DFT results

With r2SCAN, we obtain for Zn2MnS3 (Cc) an average Zn Bader charge of 0.96 e, an average Mn Bader charge of 1.22 e and an average S Bader charge of -1.05 e.

Calculations on K2CdPuS4 (P2/m) with r²SCAN+rVV10 yield an average K Bader charge of 0.80 e, an average Cd Bader charge of 1.01 e, an average Pu Bader charge of 1.98 e and an average S Bader charge of -1.15 e.

With r²SCAN+rVV10, we obtain for Sr3Ag2Bi3 (Cmcm) an average Sr Bader charge of 1.38 e, an average Ag Bader charge of -0.46 e and an average Bi Bader charge of -1.07 e.

Calculations on Gd3Cu3Sb4 (I-43d) with r2SCAN yield an average Gd Bader charge of 1.59 e, an average Cu Bader charge of -0.44 e and an average Sb Bader charge of -0.86 e.